the gas-phase ionizing electron–Ga(OAc)3 collision yielding Ga(OAc)2 + OAc⁺ + 2e (fragment ion rearranged) was studied in r2SCAN-D4//ωB97X-D3(BJ) (remark: not checked against measurements), where its minimum energy thermochemically required for the reaction at 0 K equals 12.26 eV.
the gas-phase dissociative electron attachment e⁻ + MoCp2(OH)2 → MoCp(OH)2⁻ + Cp was studied in PBE0-D3(BJ)//ωB97X-D3(BJ) (remark: not checked against measurements), where its minimum energy thermochemically required for the reaction at 0 K equals 1.60 eV.
Within r2SCAN-D4//ωB97X-D3(BJ), the gas-phase dissociative ionization e⁻ + SiF(NHMe) → Si(NHMe) + F⁺ + 2 e⁻ (remark: not checked against measurements) is found to have a minimum energy thermochemically required for the reaction at 0 K of 23.72 eV.
the gas-phase dissociative electron attachment e⁻ + ZnHEt → ZnH + C2H5⁻ was studied in CCSD(T)//ωB97X-D3(BJ) (remark: not checked against measurements), where its minimum energy thermochemically required for the reaction at 0 K equals 3.23 eV.